First-principles data

r2SCAN meta-GGA run on wurtzite aluminum nitride (P6_3mc, #186), defect pair of Ga substituting for Al and a vacant N site, in the q = -1 charge state (remark: the vacancy's electrons may be shared out unevenly) finished: Bader charge on a single Al atom at 2.1 Å from the defect centre = 2.23 e, mean Bader charge per atom for 2 Al atoms lying 2.4 Å from the defect center = 1.69 e, mean Bader charge per atom for 2 N atoms lying 2.5 Å from the defect center = -2.23 e, Bader charge on a single N atom at 2.6 Å from the defect centre = -2.25 e, Bader charge on a single N atom at 3.1 Å from the defect centre = -2.41 e, mean Bader charge per atom for 2 N atoms lying 3.2 Å from the defect center = -2.41 e
r2SCAN on r2SCAN+rVV10 geometries run on bare α-Al2O3(0001), surface Al atom (bonded to 5 O; 0.7 Å below the adsorbate-free surface's top heavy atom) beside reacted GaMe3 (split into CH3Ga (on O) and 2 × CH3 (on Al)), coverage 0.73 per nm² (remark: other products may be lower) finished: ground-state partial charge on Al from Bader analysis = 2.48 e, Bader charge on Al in the core-hole state, including the charge of the hole = 2.92 e
r2SCAN on r2SCAN+rVV10 geometries run on clean NiAl(110) slab, surface Al atom (bonded to 6 Ni and 4 Al, and to C of the adsorbate; level with the adsorbate-free surface's top heavy atom; one of 2 alike) beside intact adsorbed CF, θ = 1.08 nm⁻² (remark: at best metastable, as a reacted form is lower) finished: ground-state partial charge on Al from Bader analysis = 1.70 e, Bader charge on Al in the core-hole state, including the charge of the hole = 0.30 e
r2SCAN (VASP) run on silicon (Fd-3m, #227), substitutional Al solute on the Si site at a coherent (111) twin boundary, in the q = -1 charge state finished: QTAIM charge of Al in the site adjacent to the fault plane = 1.9 e, distance from Al on the site closest to the fault plane to its nearest Si neighbor = 2.415 Å, off-center displacement of Al at the site closest to the fault plane = 0.01 Å, Q_Bader(Al), far from the fault = 1.9 e, d_min(Al–Si) far from the fault = 2.412 Å, Al off-site displacement (far from the fault plane) = 0.00 Å